DFT results

Within DFT (PBEsol), a neutral vacant lead site (6-fold site) in Ti2ZrPb3O9 [Pm, No. 6] (30-atom cell, chemical potentials of the pure elements) is found to have an E_form of 3.76 eV.
A neutral silicon vacancy (site 3 of 3) in open-framework elemental silicon (Si24) (60-atom cell, chemical potentials of the pure elements) was studied in MACE-MPA-0 (machine-learned potential), where its E_form equals 2.41 eV.